| crystal | symmetry | system | theory | remark | result |
|---|---|---|---|---|---|
| Al/F co-substituted rutile TiO<sub>2</sub> (1 Ti-site Al and 1 O-site F per 8 f.u.) | - | (101) film strained to lattice-match MoO<sub>2</sub>, minimum-energy configuration among those sampled, P1 space group | HSE06 on r²SCAN+rVV10 geometries | not checked against measurements; for one orientation of the dopants | calculated energy gap 3.8 eV |
| HfSi<sub>2</sub> | #63 | 0.2 at% Si above stoichiometry | r²SCAN + dilute-defect thermodynamics | this method missed its lab check on diffusion in compounds; a lower path may exist | Q<sub>eff</sub> for Hf vacancy-mediated diffusion, ∥ b, 300 °C (E<sub>f</sub> + E<sub>m</sub>) 6.36 eV; apparent activation energy for b-axis diffusion at 300 °C, Hf interstitial mechanism, formation plus migration 11.33 eV |